Computed values

ωB97X-D3(BJ) gives gaseous SiHMeCl⁻ (singlet, anion of: chlorohydrido(methyl)silicon) a Hirshfeld charge of the silicon atom of -0.20 e, a Hirshfeld charge of the lone H atom attached to the central Si atom of -0.15 e, a Hirshfeld fragment charge of the CH3 ligand of -0.27 e and a Hirshfeld charge of the chlorine atom of -0.37 e.